Within r2SCAN+rVV10 with HSE06 band edges, Cl on Se's site in HfSe3 (space group P21/m) (site 2e at 0.74 0.25 0.45) is found to have a (1+/0) charge transition level above the VBM of 0.90 eV and a (1+/0) charge transition level below the CBM of 0.04 eV.
Within HSE06, lithium incorporated on the zinc sublattice in CdZnTe₂ (space group Cm) (Wyckoff position 2a (0.49, 0, 0.49)) is found to have a (0/1-) charge transition level above the VBM of 0.04 eV and a (0/1-) charge transition level below the CBM of 1.79 eV.
Measurements on Al2O3 (phase not stated) find a defect level above the valence band of 0.7 eV (for Mg, acceptor, Al site, hole emission energy, thermal annealing kinetics). Within r2SCAN, Mg on Al's site in theta-Al2O3 (space group C2/m) is found to have a (0/1-) charge transition level above the VBM of 0.24 eV.
The (103) surface of ZrMnSi₂ (space group Immm) (terminated by a half layer of ZrSi₂ over a half layer of Mn, a half layer of ZrSi₂ and 2 Si) was studied in r2SCAN, where its surface energy γ equals 1.8 J/m2.
A carbon–lithium defect pair (C_{Ga}–Li_{Ga}) in alpha-gallium nitride was studied in r2SCAN, where its (1+/0) charge transition level above the VBM equals -0.03 eV and its (0/1-) charge transition level above the VBM equals 0.85 eV.
Within HSE06, the (11̄1) surface of C₆H₈Ag₂N₄O₆S (space group P1̄) (terminated by Ag (out of AgC₂HSO) over HN (out of HNO), O, CN, O (out of HNO), C₂HSO (out of AgC₂HSO) and 2 H, from the bulk band edges) is found to have an ionization potential of 6.5 eV.
The (100) surface of melilite-type Ba₂FeGe₂O₇ (terminated by Ba over O and GeO, from the bulk band edges) was studied in HSE06, where its CBM depth below vacuum equals -0.3 eV.
Within HSE06, fluorine incorporated on the oxygen sublattice in Ba₂MgC₆O₆N₆ (space group R3̄) is found to have a (1+/1-) charge transition level above the VBM of 3.96 eV and a (1+/1-) charge transition level below the CBM of 1.73 eV.
Within r2SCAN, the (0001) surface of Al6C3N2 (space group R-3m) (ending in Al over C) is found to have a work function φ of 3.6 eV.
Within r2SCAN with HSE06 band edges, Mg on Ga's site in Sr2ScGaS5 (space group Cmc21) (in the growth that favours it most) is found to have a defect formation energy with E_F halfway between the VBM and CBM of 0.16 eV.
Within DD-RSH-CAM, N vacancy in Li4Ca2MgSi2N6 (space group C2/m) (site 8j at 0.18 0.14 0.25) (remark: further charges may be stable) is found to have a (0/1-) charge transition level above the VBM of 4.50 eV, a (0/1-) charge transition level below the CBM of 1.04 eV, a (1-/3-) charge transition level above the VBM of 4.62 eV and a (1-/3-) charge transition level below the CBM of 0.93 eV.
The (011̄8) surface of CdGaSbS (space group R3m) (terminated by a half layer of CdS over GaSb, from the bulk band edges) was studied in HSE06, where its CBM depth below vacuum equals 4.1 eV.